Calculated properties

monoclinic BeCu2BrCl3 in #8, under biaxial strain of -1.6% in the (010) plane by DFT-r2SCAN => calculated band gap 2.55 eV
tetragonal HfS2 (hafnium sulfide) in #87 by HISS => calculated band gap 2.45 eV; vs experiment: HfS2 (P-3m1): band gap 1.9 eV